Calculated properties

a-Al₂O₃/a-SiO₂ interface with a nearby oxygen vacancy (distance to interface 2 = 2.1 Å, in a-Al₂O₃, Al coordination number 3) was studied in HISS (remark: one site in one model; includes a wider rearrangement of the stack; the same calculation in HSE06 missed its lab check), where its effective correlation energy U_eff at charge state 0 equals 2.65 eV.

Mg diffusing by the vacancy mechanism in NiAl (nickel monoaluminide) (space group Pm-3m, no. 221) (substituting for Ni, as a complex with a vacant Ni site) was studied in DFT-r2SCAN (remark: not checked against measurements), where its vacancy–solute binding energy, positive for attraction equals 0.10 eV.

The reaction Hf(NMe2)4 → C8H23HfN4* + H* (by C-H scission; Hf(NMe2)4 = tetrakis(dimethylamido)hafnium) at a full inhibitor layer of butyl(dimethylamino)dimethylsilane (bound by SiMe2(nBu)(NMe2) → SiC8H20N* + ½ H2; 2.0 per nm²), less one molecule per cell, on bare W(110) surface (A = 1.48 nm², P = 10 Pa) was studied in transition-state theory on r²SCAN+rVV10 (remark: not checked against measurements; other bonds change too; with estimated vibrations), where its decadic logarithm of the reverse reaction rate constant, k in s⁻¹, at 250 °C equals -1.5.

P21/c Hf₀.₅Zr₀.₅O₂ co-doped with 12.5% La and 6.25% Si on the cation sublattice, charge-compensated by vacancies on 3.12% of O sites (zero pressure, one Hf₁₃Zr₁₃La₄Si₂O₆₂ SQS) was studied in r²SCAN+rVV10, where its monoclinic angle equals 98.9 deg and its volume/cation equals 35.93 Å3.

Within LAK on r²SCAN geometries, an H atom (of a hydroxyl; nearest O at 0.988 and 1.74 Å; its O has Zn at 1.92 Å (which has 4 O), Zn at 2.01 Å (4 O), In at 2.45 Å (6 O)) at interstitial H (charge +1; as a hydroxyl; nearest metals Zn at 2.3 Å, Zn at 2.5 Å, Ga at 2.5 Å, In at 2.9 Å and Ga at 3.0 Å) in amorphous multicomponent oxide with In, Ga and Zn cations in a mole ratio of 1:1:2 (remark: such values missed their lab check, which had only other elements; a learned potential made the glass) is found to have a ²H C_Q of 0.222 MHz and an electric field gradient asymmetry parameter of 0.03.

The reaction As (adatom) + Si (top layer) → As (top layer) + Si (adatom) (an adatom's exchange into the top layer) on clean Si(001)-(2×1) surface, εxx = εyy = −3.0% (slab model with a 2.22 nm² lateral cell) was studied in rev-vdW-DF2//r²SCAN+rVV10 (remark: not checked against measurements; a bare dimer is flat rather than buckled in some state), where its reaction energy (negative = exothermic) equals -0.05 eV.

Within DFT-r2SCAN, Siᵢ in 4H-silicon carbide (μ_tot(q = +3) = 1 μB, μ_tot(q = +2) = 0 μB) (remark: one charge is never the lowest (negative U); this method missed its lab check) is found to have an E(+3/+2) - E_VBM of 0.52 eV and an E_CBM - E(+3/+2) of 2.09 eV.

Solute Na atoms in NiSi (nickel monosilicide) (space group Pnma, no. 62) (chemical-potential range limited by precipitation of the pure elements or by vacancies forming spontaneously, without other compounds as competing phases) was studied in PBEsol on r²SCAN geometries (remark: not checked against measurements), where its equilibrium activation energy for diffusion by the interstitial mechanism, relative to its most stable site (Ni-rich limit) equals 4.76 eV and its equilibrium activation energy for diffusion by the interstitial mechanism, relative to its most stable site (Si-rich limit) equals 3.58 eV.

Within B2GP-PLYP-D3(BJ)//ωB97X-D3(BJ), the reaction SiH₂(CF₃)(g) + e⁻ → SiH(CF₃)⁺(g) + H(g) + 2e⁻ (remark: not checked against measurements) is found to have a thermochemical reaction threshold ΔE(0 K) of 12.29 eV.

Within CCSD(T)//ωB97X-D3(BJ), dissociative electron attachment to gas-phase SiH(NH₂) producing SiH⁻ and NH₂ (remark: not checked against measurements) is found to have a thermochemical reaction threshold ΔE(0 K) of 3.25 eV.

Within rev-vdW-DF2, CH₃OH* -> CH₃O* + H* on γ-TiAl(110) with Al termination is found to have a r(O···H) of the scissile bond in the transition structure of 1.28 Å, an abs(ν_imag) at the TS, rigid slab of 1222 cm-1, a q_Bader(ads) at the TS of -0.78 e and a zero-point energy contribution to the forward activation barrier of -0.20 eV.

Within RPBE//rev-vdW-DF2, CpH adsorbed on Mo/N-terminated β-Mo2N(001) (remark: the same calculation in rev-vdW-DF2 missed its lab check) is found to have a binding energy to the surface (negative if bound) of -1.18 eV and an E_f (vs. CH₄(g), H₂(g)) of 5.32 eV.

An ordered monolayer of the phosphonic acid C12H11O3P (R-PO(OH)2 → RPO3H* + H*, R = biphenyl-4-yl, H* on a surface anion) on clean (-111) surface of monoclinic HfO₂ (areal density 4.58 nm⁻², 2-molecule supercell) was studied in optB88-vdW on rev-vdW-DF2 geometries (remark: not checked against measurements; a proton has passed between the heads, so the equation gives their average form), where its per-molecule reaction energy ΔEr (from the uncoated surface and gaseous reactant, ΔEr < 0 favorable) equals -3.55 eV.

A (103)-oriented surface of VAl₃ (vanadium trialuminide) (space group I4/mmm, no. 139) (outer planes as cut: Al/V/Al/Al at depths of 0.0/0.6/1.1/1.7 Å, axes: 3.8 × 3.8 × 8.3 Å) was studied in optB88-vdW//rev-vdW-DF2 (remark: not checked against measurements), where its work function φ equals 4.53 eV.

An In atom (bonded to 6 O; 2.94 Å from the defect) at interstitial H (charge +1; as a hydroxyl; nearest metals Ga at 2.4 Å, Ga at 2.4 Å, In at 2.9 Å, In at 3.1 Å and Ga at 3.1 Å) in amorphous multicomponent oxide with In, Ga and Zn cations in a mole ratio of 2:2:1 was studied in DFT-r2SCAN (remark: such values missed their lab check, which had only other elements; a learned potential made the glass), where its ¹¹⁵In nuclear quadrupole coupling constant (C_Q) equals -141 MHz and its electric field gradient asymmetry parameter equals 0.76.

Within DFT-r2SCAN, Sn_Y in cubic yttrium oxide (+1 charge state, on the 6-fold coordinated Y site (Y–O = 2.28 Å)) (remark: such values missed their lab check) is found to have an O 1s ΔBE (initial state, defective minus perfect crystal, 6-atom average at 2.1 Å from the defect center) of 0.67 eV.

Within LC-ωPBE-D3(BJ)/SMD//B3LYP-D4, the wet-etch step in which aqueous H₂O₂ breaks the Si-O bond of the SiO₂ cluster model Si(OSiH₃)F₂-OSiH₃ while keeping its own O-O bond (3 extra explicit H2O, [etchant] = 1 M, associative pathway) (remark: this method missed its lab check; the change with temperature is unreliable) is found to have a decadic logarithm of the Eyring–Polanyi rate per bond in s⁻¹ at 80 °C with etchant at 1 mol dm⁻³ of -0.4.

the sublimation of 2 VOF₃(s) to V₂F₆O₂(g) (layered solid with P21/c symmetry and 4 formula units per primitive unit cell) was studied in rev-vdW-DF2 (remark: this method missed its lab check on differences between like compounds; the volume may be wrong, to judge by measurements; this functional's sublimation energies depend on the pseudopotentials), where its static energy of sublimation ΔE_sub, phonons and molecular vibrations excluded equals 80.3 kJ/mol and its enthalpy change on sublimation at 298 K equals 75.9 kJ/mol.

Within HISS, interstitial Cl in amorphous InGaZnO4 (at a site where it rests at charge -1 as a chloride ion, with Cl bonded to In at 2.47 Å, In at 2.68 Å, Zn at 2.70 Å, In at 2.82 Å, Fermi level at the conduction band minimum, against ½Cl2) (remark: a learned potential made the glass; not checked against measurements; one site in one model) is found to have an E_form, charge state -1 of -1.12 eV.

wurtzite AlN with Mg on 8.33% of the cation sites and Zr on 8.33% of the cation sites ((0001) film at -2% biaxial strain, one quasi-random Al40Mg4Zr4N48 cell) was studied in r²SCAN+rVV10 (remark: not checked against measurements), where its clamped static relative permittivity perpendicular to the c axis equals 8.38 and its ε33^S (static) equals 10.54.

Within DFT-r2SCAN, an O atom (bonded to 4 In at 2.03 to 2.37 Å) in amorphous indium gallium oxide with an atomic In:Ga ratio of 2:1 (pristine, quenched model 2) (remark: such values missed their lab check; a learned potential made the glass) is found to have a ¹⁷O quadrupolar coupling constant C_Q of 2.84 MHz and an electric field gradient asymmetry parameter of 0.82.

the •Si≡O3 defect near the interface of SiO₂ on Si-strained Si₀.₅Ge₀.₅(001) (3.2 Å into the amorphous SiO2 from interface 2, Fermi level at the VBM of Si0.5Ge0.5, against H2 molecules) was studied in HISS (remark: one site in one model; not checked against measurements), where its defect formation energy with the hydrogen-passivated site as the starting structure, charge +1 equals 2.33 eV, its defect formation energy with the hydrogen-passivated site as the starting structure, charge 0 equals 2.05 eV and its defect formation energy with the hydrogen-passivated site as the starting structure, charge -1 equals 3.40 eV.

Within HSE06 on r²SCAN geometries, an In atom (bonded to 6 O; to 5 O without the defect; 2.51 Å from the defect) at interstitial H (charge +1; as a hydroxyl; nearest metals Ga at 2.4 Å, Zn at 2.5 Å, In at 2.5 Å, Zn at 2.7 Å and In at 2.7 Å) in amorphous multicomponent oxide with In, Ga and Zn cations in a mole ratio of 4:2:3 (remark: such values missed their lab check, which had only other elements; a learned potential made the glass) is found to have a ¹¹⁵In nuclear quadrupole coupling constant (C_Q) of -299 MHz.

The reaction O-H* + MoCl5 → O-MoCl4* + HCl at a full inhibitor layer of 1,3-diisopropylimidazol-2-ylidene (bound by IiPr → IiPr*; 0.9 per nm²) on amorphous Al2O3 with 7.2 OH per nm² (1.11 nm² cell, gas at 10 Pa) was studied in transition-state theory on rev-vdW-DF2//r²SCAN+rVV10 (remark: not checked against measurements; one patch of a glass that a learned potential made; the slab has a lower form; with estimated vibrations), where its Arrhenius activation energy at 400 °C, relative to the adsorbed state equals 0.53 eV, its log10[k(400 °C)/s⁻¹] for the adsorbed precursor state reacting equals 9.2, its decadic logarithm of the reverse reaction rate constant, k in s⁻¹, at 400 °C equals 6.5 and its log10 of the fraction of impinging molecules that react at 400 °C equals 0.0.